First-principles data

rev-vdW-DF2 run on reaction Al(N(CH3)2)(MeCp)* → Al(MeCp)* + N(CH3)2* on Al-terminated D023-ZrAl3(110) finished: Al-N separation at the saddle point for the dissociating bond = 3.12 Å, magnitude of the TS imaginary frequency with the slab atoms held fixed = 31 cm^-1, transition-state net Bader charge of the adsorbate = -0.76 e, zero-point energy correction to the forward activation energy = -0.02 eV